{"formula": "amorphous Al2O3 with 7.2×10¹⁴ OH/cm²", "case": "reaction ethanedithiol → C2H5S2* + H* (by S-H scission; ethanedithiol = 1,2-ethanedithiol), lateral cell area: 1.11 nm²", "xc": "optB88-vdW//r2SCAN+rVV10", "remark": "not checked against measurements; one patch of a glass that a learned potential made; the slab has a lower form", "energy of the adsorbed products relative to the separated reactants [eV]": -0.90}
{"formula": "low-density a-InGaZnO4 model with ρ = 5.53 g·cm⁻³", "case": "9 non-hydroxyl O atoms (those within 4 Å of the defect) at interstitial H (charge -1; as a hydroxyl; nearest metals In at 2.5 Å, In at 2.7 Å, Zn at 2.7 Å, In at 2.7 Å and In at 2.9 Å)", "xc": "DFT (r2SCAN)", "remark": "not checked against measurements; a learned potential made the glass; metals trap two of the electrons, and in HSE06 such forms are almost never as stable as charge +1; includes a lasting rearrangement of the glass; without the cell's charged background, about 0.2 eV higher per unit of positive charge", "average defect-induced change in the initial-state O 1s binding energy of the same atoms [eV]": -0.35}
{"formula": "hydrogen-terminated Si(001)-2×1 surface, in-plane strain −3.0% (positive = tensile)", "case": "reaction H* + H* → H2(g) (recombinative desorption; both atoms leave one Si atom) with both atoms from the first of two neighbouring top atoms that aren't dimerised (SiH-H and SiH-H), 2.22 nm² slab cell", "xc": "transition-state theory on rev-vdW-DF2//r2SCAN+rVV10", "remark": "r2SCAN+rVV10 missed its lab check on barriers", "log10 of the rate coefficient for crossing the barrier, in s⁻¹, at 400 °C": 1.5, "log10 of the rate coefficient for crossing the barrier, in s⁻¹, at 600 °C": 4.6, "log10 of the rate coefficient for crossing the barrier, in s⁻¹, at 800 °C": 6.5, "log10 of the rate coefficient for crossing the barrier, in s⁻¹, at 1000 °C": 7.9}
{"formula": "cubic platinum dialuminide (PtAl2)", "sg": "Fm-3m, #225", "case": "O bound to the Pt vacancy, O coordination: 3 Al, incl. E_f(V_Pt) vs. elemental Pt, O source: O2 gas", "xc": "r2SCAN+rVV10 on rescaled r2SCAN geometries", "remark": "not checked against measurements", "solution energy without ZPE correction [eV]": -0.35, "ΔE_sol (with r2SCAN ZPE correction) [eV]": -0.34}
{"formula": "a-In2O3", "case": "In atom (bonded to 5 O; 2.73 Å from the defect) at interstitial H (charge +1; as a hydroxyl; nearest metals In at 2.5 Å, In at 2.6 Å, In at 2.7 Å, In at 2.7 Å and In at 2.7 Å)", "xc": "DFT (r2SCAN)", "remark": "not checked against measurements; a learned potential made the glass; without the cell's charged background, about 0.2 eV higher per unit of positive charge; with the core hole its sign may differ", "In 1s binding energy shift in the initial-state approximation, relative to the In mean in the pristine film [eV]": 0.02, "initial-state ΔBE(In 1s) vs. the same atom without the defect [eV]": -0.17}
{"formula": "amorphous HfO2 with 6.7 OH per nm²", "case": "methoxytrimethylsilane adsorbed, 1.19 nm² cell, gas at 10 Pa", "xc": "transition-state theory on rev-vdW-DF2//r2SCAN+rVV10", "remark": "not checked against measurements; one patch of a glass that a learned potential made", "base-10 logarithm of the equilibrium fractional coverage of the intact adsorbate at 250 °C, without reactions": -5.5}
{"formula": "the reaction CHCCHCHC* → CCHCHC* + CH* on Mo/Si-terminated tetragonal MoSi2(110)", "xc": "r2SCAN+rVV10//rev-vdW-DF2", "remark": "the same calculation in rev-vdW-DF2 missed its lab check", "activation energy from the adsorbed reactant [eV]": 1.38}
{"formula": "a-InGaZnO (In:Ga:Zn = 1:2:1)", "case": "O atom (bonded to 1 In and 2 Ga; 3.41 Å from the defect) at an O vacancy holding one H (charge -1; as H on metal; the missing O was bonded to 1 In, 2 Ga and 1 Zn; nearest metals Zn at 1.8 Å, In at 2.2 Å, Ga at 2.4 Å, Ga at 3.1 Å and Zn at 3.4 Å)", "xc": "DFT (r2SCAN)", "remark": "not checked against measurements; a learned potential made the glass; it may ionize in a larger cell; metals trap two of the electrons, and in HSE06 such forms are almost never as stable as charge +1; without the cell's charged background, about 0.2 eV higher per unit of positive charge; with the core hole its sign may differ", "O 1s binding energy shift in the initial-state approximation, relative to the O mean in the pristine film [eV]": 0.21, "initial-state ΔBE(O 1s) vs. the same atom without the defect [eV]": -0.12}
{"formula": "(101) face of alpha-cristobalite SiO2 carrying 4.9 hydroxyls per square nanometre as single silanols", "case": "surface O atom (bonded to H and Si, and to Hf of the adsorbate; level with the adsorbate-free surface's top heavy atom) beside the adsorbed product of the step O-HfCl3* + O → O-HfOCl2* + Cl (earlier: HfCl4 binds at O-H and loses Cl as HCl), coverage 0.61 × 10¹⁴ cm⁻²", "xc": "r2SCAN on r2SCAN+rVV10 geometries", "remark": "the product may have lower forms", "Bader effective charge of oxygen in the ground state [e]": -1.42, "QTAIM charge of O in the presence of the core hole, including the hole's charge [e]": -0.87}
{"formula": "SiGe (F-43m) with Tl on 3.12% of the Si sites (7.3×10²⁰ cm⁻³)", "case": "ordered alloy, periodic array of neutral dopants, at the undoped r2SCAN lattice, no spin-orbit coupling", "xc": "DFT (r2SCAN)", "remark": "not checked against measurements", "Ec(L) − E_CBM in the undoped host [eV]": 0.421, "change in L-valley energy upon doping, measured from the conduction band edge [eV]": 0.011}
{"formula": "monoclinic ordered In0.125Al0.875N", "sg": "Cm, #8", "case": "point defect Mo_{i}, ordered alloy, elemental reference states for all atomic chemical potentials", "xc": "rev-vdW-DF2 with HSE06 band edges", "remark": "a lower state may be missing; an unsure finite-size correction; not checked against measurements", "defect formation energy with EF halfway between the VBM and CBM [eV]": 7.27, "lowest-formation-energy charge state at midgap [e]": 2}
{"formula": "gas-phase reaction Y(vinyl)3 → Y(vinyl)2 + vinyl", "xc": "a collision-limit estimate on CCSD(T)//PBE0-D3(BJ)", "remark": "not checked against measurements", "maximum possible log10 k∞ at 200 °C, k∞ in s⁻¹": -18.9, "maximum possible log10 k∞ at 300 °C, k∞ in s⁻¹": -12.3, "maximum possible log10 k∞ at 400 °C, k∞ in s⁻¹": -7.6}
{"formula": "perovskite-phase SrTiO3 with Hf occupying 1 of the Ti sites in 4 formula units", "case": "stress-free, space group P1, pseudocubic axes a ≤ b ≤ c", "xc": "DFT (LDA)", "remark": "not checked against measurements; its symmetry isn't settled; omits the quantum motion that keeps real SrTiO3 non-polar; includes local shifts around the defects", "mean Ti polar displacement ⟨ua⟩ [Å]": 0.011, "mean Ti polar displacement ⟨ub⟩ [Å]": 0.015, "mean polar off-centring of titanium along the c axis [Å]": 0.070}
{"formula": "rutile tin(IV) oxide", "sg": "P4_2/mnm, #136", "xc": "HSE06 (as a correction to r2SCAN forces)", "lattice parameter a [Å]": 4.756, "c lattice constant [Å]": 3.194, "measured": "a = 4.737, c = 3.185 Å (tetragonal)"}
{"formula": "tetragonal yttrium nickel borocarbide (YNi2B2C)", "sg": "I4/mmm, #139", "case": "at the r2SCAN equilibrium geometry", "xc": "hybrid DFT (HSE06)", "mean Fermi velocity vF [×10⁵ m/s]": 5.58}
{"formula": "wet-chemical Si-Si bond oxidation by aqueous peracetic acid in a Si(OH)3-SiH3 cluster representing silicon", "case": "3 additional explicit water molecules, 1 M etchant, stepwise oxidation", "xc": "ωB97M-V/C-PCM//B3LYP-D4", "remark": "this method missed its lab check", "Gibbs free energy of activation ΔG‡ at 25 °C for the greatest climb from the reactants or any previously reached minimum [kJ mol⁻¹]": 87.0, "log10 of the pseudo-first-order Eyring rate constant per bond in s⁻¹ at 25 °C and 1 mol/L etchant": -2.4}